Q: What does r2SCAN-D4//ωB97X-D3(BJ) give for the formation of the NH3⁺/HfF3⁻ ion pair in electron collisions with free HfF3(NH3) molecules (remark: not checked against measurements)?
A: The reaction threshold energy from thermochemistry at 0 K is 9.82 eV.

Q: What does B2GP-PLYP-D3(BJ)//ωB97X-D3(BJ) give for the gas-phase dissociative ionization e⁻ + CuCp2 → CuCp + Cp⁺ + 2 e⁻ (remark: not checked against measurements)?
A: The reaction threshold energy from thermochemistry at 0 K is 9.64 eV.

Task: estimate the PBE0-D3(BJ)//ωB97X-D3(BJ) result for the gas-phase DI process e⁻ + FeI2(CO)3 → FeI2(CO)2⁺ + CO + 2e⁻ accompanied by isomerization of the fragment ion (remark: not checked against measurements; a ground state's spin is unsure).
Answer: reaction threshold energy from thermochemistry at 0 K 8.98 eV

Q: What does ωB97M-V//ωB97X-D3(BJ) give for the gas-phase dissociative electron attachment e⁻ + ZrCl3(NHtBu) → ZrCl3⁻ + NHtBu (remark: not checked against measurements; a ground state's spin is unsure)?
A: The reaction threshold energy from thermochemistry at 0 K is 2.73 eV.

Q: What does B2GP-PLYP-D3(BJ)//ωB97X-D3(BJ) give for the gas-phase dissociative ionization e⁻ + Y(OMe)2 → Y(OMe)⁺ + OCH3 + 2 e⁻ (remark: not checked against measurements)?
A: The reaction threshold energy from thermochemistry at 0 K is 10.37 eV.

Q: What does PBE0-D3(BJ)//ωB97X-D3(BJ) give for the gas-phase dissociative electron attachment e⁻ + CClBrI2 → CBrI2 + Cl⁻ (remark: not checked against measurements)?
A: The reaction threshold energy from thermochemistry at 0 K is -0.78 eV.

Task: estimate the B2GP-PLYP-D3(BJ)//ωB97X-D3(BJ) result for dissociative electron capture by gaseous IrF5 to give IrF4⁻ and atomic fluorine (remark: not checked against measurements).
Answer: reaction threshold energy from thermochemistry at 0 K -2.30 eV

Q: What does ωB97M-V//ωB97X-D3(BJ) give for the gas-phase ion-pair formation e⁻ + Ru(CO)3(tBu-dad) → Ru(CO)2(tBu-dad)⁻ + CO⁺ + e⁻ (tBu-dad: 1,4-di-tert-butyl-1,4-diazabutadiene) (remark: not checked against measurements)?
A: The reaction threshold energy from thermochemistry at 0 K is 13.76 eV.

Task: estimate the CCSD(T)//ωB97X-D3(BJ) result for the Mg(O2CH)⁺ + O2CH⁻ channel in the electron-impact ion-pair dissociation of gas-phase Mg(O2CH)2 (remark: not checked against measurements).
Answer: reaction threshold energy from thermochemistry at 0 K 9.17 eV

Q: What does ωB97M-V//ωB97X-D3(BJ) give for the gas-phase ion-pair formation e⁻ + Al(vinyl)Cl2 → AlCl2⁻ + C2H3⁺ + e⁻ (remark: not checked against measurements)?
A: The reaction threshold energy from thermochemistry at 0 K is 10.03 eV.

Task: estimate the r2SCAN-D4//ωB97X-D3(BJ) result for the gas-phase ion-pair formation e⁻ + Hf(NMe2)2(OEt) → Hf(NMe2)(OEt)⁺ + NMe2⁻ + e⁻ (remark: not checked against measurements).
Answer: reaction threshold energy from thermochemistry at 0 K 9.02 eV

Q: What does B2GP-PLYP-D3(BJ)//ωB97X-D3(BJ) give for the gas-phase dissociative ionization e⁻ + Mo(Me-amd)2 → Mo(Me-amd)⁺ + Me-amd + 2 e⁻ (Me-amd: N,N'-dimethylacetamidinato) (remark: not checked against measurements)?
A: The reaction threshold energy from thermochemistry at 0 K is 10.18 eV.

Task: estimate the B2GP-PLYP-D3(BJ)//ωB97X-D3(BJ) result for the gas-phase dissociative electron attachment e⁻ + RhH(PF3)4 → RhH(PF3)3 + PF3⁻ (remark: not checked against measurements).
Answer: reaction threshold energy from thermochemistry at 0 K 1.88 eV

Task: estimate the B2GP-PLYP-D3(BJ)//ωB97X-D3(BJ) result for the gas-phase dissociative ionization e⁻ + Te(OH)(OEt) → Te(OH) + OEt⁺ (rearranged) + 2 e⁻ (remark: not checked against measurements).
Answer: reaction threshold energy from thermochemistry at 0 K 8.66 eV

Task: estimate the CCSD(T)//ωB97X-D3(BJ) result for the gas-phase dissociative electron attachment e⁻ + TiMeCl2 → TiCl2 + CH3⁻ (remark: not checked against measurements).
Answer: reaction threshold energy from thermochemistry at 0 K 2.54 eV

Task: estimate the CCSD(T)//ωB97X-D3(BJ) result for the gas-phase dissociative electron attachment e⁻ + acnac → CH3CCHC(O)CH3⁻ + NMe (parent molecule: the neutral radical of the 4-methylamino-3-penten-2-onato ligand) (remark: not checked against measurements).
Answer: reaction threshold energy from thermochemistry at 0 K 2.57 eV